- Pb6S2TeSe3 in Amm2: PET-MAD-S 1.6 (machine-learned potential) highest zone-centre vibration of the computed cell 176.9 cm⁻¹